Simulation summary

Q: What does PET-OMat-S (machine-learned potential) give for ZrSi5Ge6 [C222]?
A: The mean atomic volume is 23.4 Å^3/atom.